Simulation summary

Cs2PbSnBr6 in P4/mmm, P4/mmm order with 67% unlike pairs by HSEsol (remark: doubtful: it includes the strain energy of another functional's geometry) → ΔE relative to the Fm-3m configuration 0.144 meV per atom
TiSnSe4 in P-3m1, biaxially strained by +1% in the (0001) plane by PBE+D3(BJ) → length of lattice vector a 3.717 angstrom, c-axis lattice parameter 11.72 angstrom, mass per unit volume 5.713 g/cm^3, average nearest-neighbour interatomic distance 2.644 angstrom, shortest Sn–neighbor distance in the first coordination shell 2.695 angstrom, maximum first-shell bond length around tin 2.695 angstrom